{"formula": "YScN₂(110) surface", "sg": "P4/mmm, #123", "case": "16.5 Å film", "xc": "BLYP", "electron affinity [eV]": 2.9}
{"formula": "ordered CdS₀.₇₅Te₀.₂₅(112̄0) surface", "sg": "R3̄m, #166", "case": "7.8 Å film", "xc": "AM05", "electron affinity [eV]": 4.6}
{"formula": "Cd2AsPSe6", "case": "sheet", "xc": "r2SCAN", "remark": "doubtful", "electron affinity [eV]": 4.4}
{"formula": "trirutile ZnSb₂O₆(100) surface", "case": "7.0 Å film", "xc": "PBEsol", "electron affinity [eV]": 6.5}
{"formula": "Pd₃SeS₅", "case": "2D form", "xc": "PBE", "remark": "doubtful", "electron affinity [eV]": 5.1}
{"formula": "Ta₂O₅(010) surface", "sg": "Cmmm, #65", "case": "13.0 Å film", "xc": "PBEsol", "electron affinity [eV]": 4.7, "experiment": "Ta2O5 (phase not stated): electron affinity 3.3 eV"}
{"formula": "zinc-blende GaSb(110) surface", "case": "17.1 Å film", "xc": "HSE06@PBE", "electron affinity [eV]": 3.7, "experiment": "electron affinity 4.06 eV (single crystal, (110) face, photoelectric threshold minus gap)"}
{"formula": "ordered PtS₀.₄Se₁.₆", "sg": "C2/m, #12", "case": "2D form, 2 layers", "xc": "r2SCAN", "electron affinity [eV]": 4.7}
{"formula": "ordered Ge₀.₅Si₀.₅O₂(110) surface", "sg": "I4₁md, #109", "case": "6.5 Å film", "xc": "LDA", "electron affinity [eV]": 5.8}
{"formula": "ordered AlAs₀.₅Sb₀.₅(112̄0) surface", "sg": "R3m, #160", "case": "12.7 Å film", "xc": "PBEsol", "electron affinity [eV]": 4.3}
{"formula": "baddeleyite-type TiO₂(001) surface", "sg": "P2₁/c, #14", "case": "7.4 Å film", "xc": "HSE06", "electron affinity [eV]": 4.2, "experiment": "TiO2 (phase not stated): electron affinity 3.9 eV"}
{"formula": "SrF₂", "case": "(110) surface slab, about 8 Å thick, with Ca for the outermost Sr", "xc": "optB88-vdW", "electron affinity [eV]": 1.5}
{"formula": "ferroelectric LiNbO₃(112̄0) surface", "sg": "R3c, #161", "case": "5.1 Å film", "xc": "PBEsol", "electron affinity [eV]": 2.8, "experiment": "LiNbO3 (R3c): electron affinity 1.5 eV"}
{"formula": "ScAlO₃ perovskite(001) surface", "sg": "Pnma, #62", "case": "7.4 Å film", "xc": "PBE", "electron affinity [eV]": 2.9}
{"formula": "Nb2O5", "sg": "P21/m", "case": "sheet, 1 layer", "xc": "HSE06@PBE", "electron affinity [eV]": 5.6, "experiment": "Nb2O5 (phase not stated): electron affinity 4.33 eV"}
{"formula": "ZrO2", "sg": "P42/nmc", "case": "(100) surface, 3.6 Å film", "xc": "PBE", "electron affinity [eV]": 2.6, "experiment": "ZrO2 (phase not stated): electron affinity 2.5 eV"}
{"formula": "MoSSe", "sg": "P63mc", "case": "sheet, 1 layer", "xc": "r2SCAN", "remark": "doubtful", "electron affinity [eV]": 4.5}
{"formula": "Al2CS", "sg": "R3m", "case": "(11-20) surface, 8.6 Å film", "xc": "r2SCAN", "electron affinity [eV]": 3.9}
{"formula": "ordered Sn₀.₅Ge₀.₅S", "sg": "Pmc2₁, #26", "case": "2D form, 4 layers", "xc": "r2SCAN", "remark": "doubtful", "electron affinity [eV]": 3.1}
{"formula": "Ga₂O₃", "case": "(100) surface slab, about 12 Å thick, with In for the outermost Ga", "xc": "HSE06@PBE", "electron affinity [eV]": 4.2}
{"formula": "WMo₂S₆", "sg": "Cm, #8", "case": "2D form, 2 layers", "xc": "HSE06", "remark": "doubtful", "electron affinity [eV]": 4.1}
{"formula": "BiSb₃Te₆", "sg": "Pm, #6", "case": "2D form, 2 layers", "xc": "PBE+D3(BJ)", "electron affinity [eV]": 4.3}
{"formula": "MgO(001) surface", "sg": "Fm3̄m, #225", "case": "12.7 Å film", "xc": "PBE+D3(BJ)", "electron affinity [eV]": 1.6, "experiment": "MgO (Fm-3m): electron affinity 0.85 eV"}
{"formula": "Al2PBr", "case": "sheet", "xc": "rev-vdW-DF2", "electron affinity [eV]": 4.6}